DFT results

Formula; Space group; System; Method; Remark; (0/+) thermodynamic transition level above the valence band edge [eV]; Pressure coefficient of the (+1/0) transition level relative to the valence band maximum [meV/GPa]; ∂(E_CBM − ε(+1/0))/∂P [meV/GPa]
ZrHfO4; Pc; Al–W complex (Al_Hf–W_Hf), an ordered alloy, in its lowest form at each charge; r2SCAN meta-GGA; not checked against measurements; 2.73; 5; 8